DFT results

formula; symmetry; theory; remark; total magnetic moment per atom [Bohr magnetons per atom]
Mn₇C₃; P6₃mc; r²SCAN; -; 0.00
germanium disulphide; Fd-3m; r²SCAN; -; 0.00
Cs₃Mn₃GaAsF₉; P2; r²SCAN; -; 0.00
Sr2Mn2O5; Pbam; r2SCAN+U; -; 0.00
K₅SiN₃; P-1; r²SCAN; the magnetic order is undecided; 0.07
Ba3SrHf2Re2O12; Pn-3m; r²SCAN; -; 0.00
Ni₂Sc₂Te₅; C2/m; r2SCAN+rVV10; -; 0.00
Pt₄Ge; I4/mmm; r²SCAN; -; 0.00
VAu3; P4/mmm; r2SCAN+rVV10; -; 0.00
Y₂VTe₅; Cmcm; r2SCAN+rVV10; the magnetic order is undecided; 0.30
Mg₂MnSnO₆; R-3; r2SCAN+U+rVV10; -; 0.00
Mo2S5; Cm; r2SCAN+rVV10; -; 0.00
Os₃TaO₈; Immm; r²SCAN; -; 0.00
Sc₃MoN₅; Pnma; r²SCAN; -; 0.00
Ca₂CuZnGeAs; P-6m2; r²SCAN; -; 0.00
KMoO₂(PO₄); Fddd; r2SCAN+rVV10; -; 0.00
Ca3SnO4; P21/c; r²SCAN; -; 0.00
W2MoSi3; P4/nmm; r²SCAN; -; 0.00
Na2OsF7; Fd-3m; r2SCAN+rVV10; -; 0.00
MnMoO4; P21; r2SCAN+U; -; 0.83
Li₂Ni₃O₅; C2/m; r2SCAN+U; the magnetic order is undecided; 0.20
Ga₅C; I-4m2; r²SCAN; -; 0.00
Mn₂Ga₂Sn₃Si₂; I4/mmm; r²SCAN; -; 0.00
B8 magnesium monoxide; -; r2SCAN+U; -; 0.00